Sb2S3 [R-3c] by LDA -> hole effective mass (harmonic mean over directions) 0.910 m₀
HgGaSbTe [R3m] by SevenNet-l3i5 (machine-learned potential) -> isotropic shear modulus μ (Hill approximation) 13.26 GPa, polycrystalline Young's modulus (Hill) 34.88 GPa, stiffness matrix element C11 52.76 GPa, stiffness matrix element C12 24.16 GPa, stiffness matrix element C13 18.57 GPa, stiffness matrix element C33 54.71 GPa
CaTiH4 [R-3m, no. 166] by HSE06 -> min. optical phonon freq. at Γ (imag. as negative) 173.7 cm-1
CoPt7 [Fm-3m, no. 225], (001) in-plane biaxial strain of +1% by HSE06 -> DOS spin polarization near EF -14.48 %, largest local spin magnetic moment μ_spin 2.526 Bohr magnetons
LuNb2Al4 [I4/mmm, no. 139], (001) in-plane biaxial strain of +2% by PBEsol -> computed energy gap 0.0 eV
IrIn4 [Im-3m, no. 229] by PET-OMat-S (machine-learned potential) -> isotropic shear modulus μ (Hill approximation) 29.78 GPa, polycrystalline Young's modulus (Hill) 77.54 GPa, stiffness matrix element C11 103.2 GPa, stiffness matrix element C12 46.29 GPa, stiffness matrix element C44 30.69 GPa, Poisson's ratio (Voigt–Reuss–Hill average) 0.302
Hf3Ru4Zn [R-3m] by PBEsol (remark: without LO-TO splitting) -> highest-frequency Γ mode without LO–TO splitting 204 cm-1
M'-LuTaO4, (100) in-plane biaxial strain of -2% by mBJ (remark: doubtful) -> hole effective mass (harmonic mean over directions) 3.149 m₀